Simulation summary

1. Ga-Zn-O in the amorphous phase (Ga:Zn at. ratio 1:5), Zn atom (bonded to 4 O; 3.04 Å from the defect) at interstitial H (charge -1; as H on metal; nearest metals Zn at 1.6 Å, Zn at 1.8 Å, Zn at 3.0 Å, Zn at 3.0 Å and Zn at 3.2 Å): r2SCAN (remark: not checked against measurements; a learned potential made the glass; usually not the lowest form at this charge; without the cell's charged background, about 0.2 eV higher per unit of positive charge; with the core hole its sign may differ) initial-state Zn 1s binding-energy shift (relative to its element's mean in the defect-free film) -0.35 eV, initial-state Zn 1s binding-energy shift (relative to the same atom without the defect) -0.15 eV
2. Ga-Zn-O in the amorphous phase (Ga:Zn at. ratio 1:2), Zn atom (bonded to 4 O; 3.67 Å from the defect) at an O vacancy holding one H (charge -1; as H on metal; the missing O was bonded to 1 Ga and 3 Zn; nearest metals Ga at 1.7 Å, Zn at 1.9 Å, Zn at 2.1 Å, Zn at 2.3 Å and Ga at 3.5 Å): r2SCAN (remark: not checked against measurements; a learned potential made the glass; metals trap two of the electrons, and in HSE06 such forms are almost never as stable as charge +1; without the cell's charged background, about 0.2 eV higher per unit of positive charge; with the core hole its sign may differ) initial-state Zn 1s binding-energy shift (relative to its element's mean in the defect-free film) 0.26 eV, initial-state Zn 1s binding-energy shift (relative to the same atom without the defect) -0.04 eV